Calculated properties

tetragonal (P4mm) BaTiO3(001) sandwiched between short-circuited Pd(001) electrodes, 16 cation planes thick, ending in TiO2 below and BaO above, fcc Pd strained to fit the film, abrupt single-domain model, polarized toward the top interface, planes counted from the interface that the polarization points away from by r2SCAN+rVV10 (remark: not checked against measurements) => average Bader charge of the cations in cation plane 13 2.28 e, average Bader charge of the cations in cation plane 14 1.57 e, average Bader charge of the cations in cation plane 15 2.27 e, average Bader charge of the cations in cation plane 16 1.51 e
tetragonal (P4mm) PbTiO3(001) sandwiched between short-circuited Pt(001) electrodes, 17 cation planes thick, ending in PbO, fcc Pt strained to fit the film, abrupt single-domain model, with Sr in place of all the outermost cations at its top interface, polarized away from the top interface, planes counted from the interface that the polarization points away from by r2SCAN+rVV10 (remark: not checked against measurements) => average Bader charge of the cations in cation plane 13 1.43 e, average Bader charge of the cations in cation plane 14 2.29 e, average Bader charge of the cations in cation plane 15 1.43 e, average Bader charge of the cations in cation plane 16 2.29 e, average Bader charge of the cations in cation plane 17 1.18 e
short-circuited capacitor of tetragonal P4mm BaTiO3(001) with Ru-terminated RuAl(001) electrodes, 17 cation planes thick, ending in TiO2, CsCl-type RuAl strained to fit the film, abrupt single-domain model, planes counted from the interface that the polarization points away from by r2SCAN+rVV10 (remark: not checked against measurements; the electrode is strained by up to 5.9%) => average Bader charge of the cations in cation plane 13 2.30 e, average Bader charge of the cations in cation plane 14 1.56 e, average Bader charge of the cations in cation plane 15 2.29 e, average Bader charge of the cations in cation plane 16 1.57 e, average Bader charge of the cations in cation plane 17 2.02 e
a shorted capacitor of tetragonal (P4mm) PbTiO3 (001) between RuO2-ended SrRuO3(001) electrodes, 17 cation planes thick, ending in PbO, at -2% biaxial strain, cubic perovskite SrRuO3 strained to fit the film, abrupt single-domain model, planes counted from the interface that the polarization points away from by r2SCAN+rVV10 (remark: not checked against measurements) => average Bader charge of the cations in cation plane 13 1.43 e, average Bader charge of the cations in cation plane 14 2.28 e, average Bader charge of the cations in cation plane 15 1.43 e, average Bader charge of the cations in cation plane 16 2.27 e, average Bader charge of the cations in cation plane 17 1.41 e